With r²SCAN, we obtain for interstitial N at the coincidence interface of RuAl(110) with Ti-terminated TiN(111) (one solute atom per 1.64 nm², with TiN strained 1.7% and -1.2% to fit a 13:21 surface-cell match at 11.3° rotation) (remark: not checked against measurements; an idealized interface, with no sites tried inside the TiN; the conductor would break within itself first) a free-surface segregation energy from an interstitial site in bulk RuAl (negative if bound), solute on the TiN fracture surface of -3.07 eV.